Simulation summary

Mg/Ti co-substituted wurtzite Al0.67Sc0.33N with cation-site fractions of 4.17% Mg and 4.17% Ti, zero pressure, one Al28Sc16Ti2Mg2N48 SQS, single-domain state
functional: HSE06
remark: not checked against measurements
elastic constant C11: 303 GPa
elastic constant C12: 148 GPa
elastic constant C13: 134 GPa
elastic constant C33: 188 GPa
elastic constant C44: 103 GPa

silicon-doped wurtzite Al0.75Sc0.25N (6.25% of the cation sites) with 2.08% compensating cation vacancies, (0001) film, -2% biaxial strain, one Al32Sc12Si3N48 SQS, single-domain
functional: LDA
remark: not checked against measurements
elastic constant C11: 337 GPa
elastic constant C12: 168 GPa
elastic constant C13: 128 GPa
elastic constant C33: 274 GPa
elastic constant C44: 83 GPa

Ca/Hf co-substituted wurtzite AlN with cation-site fractions of 16.7% Ca and 16.7% Hf, (0001) film, +1% biaxial strain, one Al32Ca8Hf8N48 SQS, single-domain
functional: r2SCAN+rVV10
remark: not checked against measurements
elastic constant C11: 266 GPa
elastic constant C12: 126 GPa
elastic constant C13: 113 GPa
elastic constant C33: 206 GPa
elastic constant C44: 89 GPa

wurtzite AlN with 25% Sc on the cation sublattice, the Sc atoms occupying only every other basal plane, fully relaxed Al36Sc12N48 supercell, single-domain
functional: HSE06
elastic constant C11: 333 GPa
elastic constant C12: 139 GPa
elastic constant C13: 127 GPa
elastic constant C33: 268 GPa
elastic constant C44: 98 GPa

ZrO2 in the polar orthorhombic Pca2_1 structure with La replacing 6.25% of the cations and O vacancies on 1.56% (compensating) and 3.12% (uncompensated) of the O sites, zero stress, single Zr30La2O61 SQS, single domain, axis 1 ∥ long axis, axis 3 ∥ P (fluorite reference)
functional: r2SCAN
remark: not checked against measurements; the gap is narrow, which makes responses unsure
elastic constant C11: 319 GPa
elastic constant C22: 347 GPa
elastic constant C33: 337 GPa
elastic constant C23: 117 GPa
elastic constant C13: 100 GPa
elastic constant C12: 127 GPa

polar orthorhombic (Pca21) Hf0.5Zr0.5O2 with Be on 3.12% of the cation sites and compensating vacancies on 1.56% of the O sites, biaxially strained (+2%) (111) film, one Zr16Hf15BeO63 special quasi-random supercell, monodomain state, direction 1 the long axis and direction 3 the polar axis, with P measured from fluorite
functional: r2SCAN+rVV10
remark: not checked against measurements
elastic constant C11: 289 GPa
elastic constant C22: 376 GPa
elastic constant C33: 370 GPa
elastic constant C23: 115 GPa
elastic constant C13: 80 GPa
elastic constant C12: 108 GPa

wurtzite AlN with Hf on 6.25% of the cation sites and compensating vacancies on 2.08% of the cation sites, (0001) film at +3% biaxial strain, one quasi-random Al44Hf3N48 cell, single domain
functional: PBEsol
remark: not checked against measurements
elastic constant C11: 302 GPa
elastic constant C12: 101 GPa
elastic constant C13: 107 GPa
elastic constant C33: 202 GPa
elastic constant C44: 114 GPa

titanium-doped wurtzite ZnO (4.17% of the cation sites) with 4.17% compensating cation vacancies, zero pressure, one Zn44Ti2O48 SQS, single-domain state
functional: r2SCAN
remark: not checked against measurements
elastic constant C11: 181 GPa
elastic constant C12: 107 GPa
elastic constant C13: 94 GPa
elastic constant C33: 183 GPa
elastic constant C44: 35 GPa

Mg/Hf co-substituted wurtzite AlN with cation-site fractions of 8.33% Mg and 8.33% Hf, (0001) film, +3% biaxial strain, one Al40Mg4Hf4N48 SQS, single-domain
functional: r2SCAN+rVV10
remark: not checked against measurements
elastic constant C11: 314 GPa
elastic constant C12: 108 GPa
elastic constant C13: 115 GPa
elastic constant C33: 214 GPa
elastic constant C44: 124 GPa

substoichiometric polar Pca2_1 HfO2 with uncompensated oxygen vacancies occupying 1.56% of the O sublattice, cell and ions relaxed to zero stress, Hf32O63 cell, single-domain state, 1 along the long axis, 3 along P measured from the fluorite phase
functional: PBEsol
remark: not checked against measurements
elastic constant C11: 391 GPa
elastic constant C22: 392 GPa
elastic constant C33: 375 GPa
elastic constant C23: 128 GPa
elastic constant C13: 119 GPa
elastic constant C12: 155 GPa

Zn/Zr co-substituted wurtzite AlN with cation-site fractions of 16.7% Zn and 16.7% Zr, (0001) film, -1% biaxial strain, one Al32Zn8Zr8N48 SQS, single-domain
functional: LDA
remark: not checked against measurements
elastic constant C11: 318 GPa
elastic constant C12: 156 GPa
elastic constant C13: 134 GPa
elastic constant C33: 280 GPa
elastic constant C44: 83 GPa

polar orthorhombic (Pca21) ZrO2 with Cr on 12.5% of the cation sites and compensating vacancies on 3.12% of the O sites, stress-free, one quasi-random Zr28Cr4O62 cell, single domain, axis 1 the long one and 3 along the polarization as counted from fluorite
functional: LDA
remark: not checked against measurements
elastic constant C11: 359 GPa
elastic constant C22: 371 GPa
elastic constant C33: 374 GPa
elastic constant C23: 141 GPa
elastic constant C13: 129 GPa
elastic constant C12: 159 GPa

tin-doped ZrO2 in the polar Pca2_1 phase, Sn on 12.5% of cation sites, zero stress, single Zr28Sn4O64 SQS, single domain, axis 1 ∥ long axis, axis 3 ∥ P (fluorite reference)
functional: HSE06
remark: not checked against measurements
elastic constant C11: 215 GPa
elastic constant C22: 375 GPa
elastic constant C33: 365 GPa
elastic constant C23: 114 GPa
elastic constant C13: 38 GPa
elastic constant C12: 81 GPa

Mg-doped wurtzite ZnO with Mg on 50% of cation sites, (0001) film, 0% biaxial strain, one Zn24Mg24O48 SQS, single-domain
functional: r2SCAN+rVV10
remark: not checked against measurements
elastic constant C11: 207 GPa
elastic constant C12: 119 GPa
elastic constant C13: 107 GPa
elastic constant C33: 182 GPa
elastic constant C44: 47 GPa

Li/Ga co-substituted wurtzite ZnO with cation-site fractions of 8.33% Li and 8.33% Ga, zero pressure, one Zn40Li4Ga4O48 SQS, single-domain state
functional: PBEsol
remark: not checked against measurements
elastic constant C11: 189 GPa
elastic constant C12: 110 GPa
elastic constant C13: 94 GPa
elastic constant C33: 188 GPa
elastic constant C44: 36 GPa

polar orthorhombic (Pca21) Hf0.5Zr0.5O2 with Ta on 6.25% of the cation sites and N on 3.12% of the anion sites, zero stress, single Hf15Zr15Ta2O62N2 SQS, single domain, axis 1 ∥ long axis, axis 3 ∥ P (fluorite reference)
functional: HSE06
remark: not checked against measurements
elastic constant C11: 363 GPa
elastic constant C22: 419 GPa
elastic constant C33: 414 GPa
elastic constant C23: 135 GPa
elastic constant C13: 102 GPa
elastic constant C12: 137 GPa

wurtzite AlN with Li on 4.17% of the cation sites and P on 4.17% of the cation sites, stress-free, one quasi-random Al44Li2P2N48 cell, single domain
functional: r2SCAN
remark: not checked against measurements
elastic constant C11: 385 GPa
elastic constant C12: 131 GPa
elastic constant C13: 101 GPa
elastic constant C33: 362 GPa
elastic constant C44: 118 GPa

substoichiometric polar Pca2_1 ZrO2 with uncompensated oxygen vacancies occupying 1.56% of the O sublattice, monodomain (111) film under 0% biaxial epitaxial strain, Zr32O63 cell, long axis along 1, polarization (relative to fluorite) along 3
functional: LDA
remark: not checked against measurements
elastic constant C11: 399 GPa
elastic constant C22: 385 GPa
elastic constant C33: 351 GPa
elastic constant C23: 128 GPa
elastic constant C13: 128 GPa
elastic constant C12: 167 GPa

La-doped wurtzite Al0.67Sc0.33N with La on 8.33% of cation sites, (0001) film, -3% biaxial strain, one Al28Sc16La4N48 SQS, single-domain
functional: r2SCAN+rVV10
remark: not checked against measurements
elastic constant C11: 269 GPa
elastic constant C12: 152 GPa
elastic constant C13: 121 GPa
elastic constant C33: 259 GPa
elastic constant C44: 61 GPa

substoichiometric polar Pca2_1 ZrO2 with uncompensated oxygen vacancies occupying 3.12% of the O sublattice, cell and ions relaxed to zero stress, Zr32O62 cell, single-domain state, 1 along the long axis, 3 along P measured from the fluorite phase
functional: r2SCAN
remark: not checked against measurements
elastic constant C11: 353 GPa
elastic constant C22: 371 GPa
elastic constant C33: 344 GPa
elastic constant C23: 118 GPa
elastic constant C13: 103 GPa
elastic constant C12: 139 GPa

wurtzite GaN with Mg on 8.33% of the cation sites and O on 8.33% of the anion sites, stress-free, one quasi-random Ga44Mg4N44O4 cell, single domain
functional: r2SCAN+rVV10
remark: not checked against measurements
elastic constant C11: 341 GPa
elastic constant C12: 133 GPa
elastic constant C13: 99 GPa
elastic constant C33: 368 GPa
elastic constant C44: 90 GPa

Ga-doped wurtzite Al0.67Sc0.33N with Ga on 16.7% of cation sites, (0001) film, -1% biaxial strain, one Al24Sc16Ga8N48 SQS, single-domain
functional: r2SCAN+rVV10
remark: not checked against measurements
elastic constant C11: 315 GPa
elastic constant C12: 157 GPa
elastic constant C13: 134 GPa
elastic constant C33: 243 GPa
elastic constant C44: 89 GPa

wurtzite GaN with Lu on 50% of the cation sites, stress-free, one quasi-random Ga24Lu24N48 cell, single domain
functional: r2SCAN
remark: not checked against measurements
elastic constant C11: 228 GPa
elastic constant C12: 129 GPa
elastic constant C13: 120 GPa
elastic constant C33: 167 GPa
elastic constant C44: 72 GPa

polar o-HfO2 co-doped on the cation sublattice with Ba (3.12%) and Nb (6.25%), zero stress, single Hf29Nb2BaO64 SQS, single domain, axis 1 ∥ long axis, axis 3 ∥ P (fluorite reference)
functional: r2SCAN+rVV10
remark: not checked against measurements
elastic constant C11: 371 GPa
elastic constant C22: 392 GPa
elastic constant C33: 369 GPa
elastic constant C23: 130 GPa
elastic constant C13: 108 GPa
elastic constant C12: 147 GPa

polar orthorhombic (Pca21) ZrO2 with Ca on 3.12% of the cation sites and compensating vacancies on 1.56% of the O sites, biaxially strained (-3%) (001) film, one Zr31CaO63 special quasi-random supercell, monodomain state, direction 1 the long axis and direction 3 the polar axis, with P measured from fluorite
functional: r2SCAN
remark: not checked against measurements
elastic constant C11: 436 GPa
elastic constant C22: 373 GPa
elastic constant C33: 413 GPa
elastic constant C23: 156 GPa
elastic constant C13: 142 GPa
elastic constant C12: 210 GPa

Sc-doped wurtzite GaN with Sc on 33.3% of cation sites, (0001) film, +1% biaxial strain, one Ga32Sc16N48 SQS, single-domain
functional: r2SCAN+rVV10
remark: not checked against measurements
elastic constant C11: 278 GPa
elastic constant C12: 136 GPa
elastic constant C13: 122 GPa
elastic constant C33: 210 GPa
elastic constant C44: 83 GPa

wurtzite GaN with Zn on 16.7% of the cation sites and Si on 16.7% of the cation sites, stress-free, one quasi-random Ga32Zn8Si8N48 cell, single domain
functional: r2SCAN
remark: not checked against measurements
elastic constant C11: 353 GPa
elastic constant C12: 131 GPa
elastic constant C13: 98 GPa
elastic constant C33: 389 GPa
elastic constant C44: 96 GPa

Ca/Hf co-substituted wurtzite GaN with cation-site fractions of 16.7% Ca and 16.7% Hf, zero pressure, one Ga32Ca8Hf8N48 SQS, single-domain state
functional: HSE06
remark: not checked against measurements
elastic constant C11: 251 GPa
elastic constant C12: 122 GPa
elastic constant C13: 108 GPa
elastic constant C33: 222 GPa
elastic constant C44: 70 GPa

polar orthorhombic (Pca21) ZrO2 with Sr on 3.12% of the cation sites and compensating vacancies on 1.56% of the O sites, (111) film at -3% biaxial strain, one quasi-random Zr31SrO63 cell, single domain, axis 1 the long one and 3 along the polarization as counted from fluorite
functional: PBEsol
remark: not checked against measurements
elastic constant C11: 397 GPa
elastic constant C22: 356 GPa
elastic constant C33: 330 GPa
elastic constant C23: 114 GPa
elastic constant C13: 133 GPa
elastic constant C12: 171 GPa

Ga-doped wurtzite Al0.67Sc0.33N with Ga on 33.3% of cation sites, zero pressure, one Sc16Al16Ga16N48 SQS, single-domain state
functional: PBEsol
remark: not checked against measurements
elastic constant C11: 284 GPa
elastic constant C12: 142 GPa
elastic constant C13: 126 GPa
elastic constant C33: 208 GPa
elastic constant C44: 83 GPa

polar orthorhombic (Pca21) HfO2 with Pb on 6.25% of the cation sites and compensating vacancies on 3.12% of the O sites, zero stress, single Hf30Pb2O62 SQS, single domain, axis 1 ∥ long axis, axis 3 ∥ P (fluorite reference)
functional: r2SCAN+rVV10
remark: not checked against measurements
elastic constant C11: 363 GPa
elastic constant C22: 355 GPa
elastic constant C33: 358 GPa
elastic constant C23: 116 GPa
elastic constant C13: 102 GPa
elastic constant C12: 129 GPa

wurtzite AlN with Sc on 41.7% of the cation sites, (0001) film at +1% biaxial strain, one quasi-random Al28Sc20N48 cell, single domain
functional: r2SCAN
remark: not checked against measurements
elastic constant C11: 291 GPa
elastic constant C12: 146 GPa
elastic constant C13: 135 GPa
elastic constant C33: 150 GPa
elastic constant C44: 110 GPa